We ran r2SCAN on ScRh3Ge2 in P6_3/mmc, hexagonal and found that its E_form is -0.84 eV atom⁻¹. We ran DD-RSH-CAM with spin-orbit coupling on Cu4Mo5O17 in P-1, triclinic and found that its calculated energy by which the lowest direct gap exceeds the band gap with the DD-RSH-CAM functional is 0.01 eV.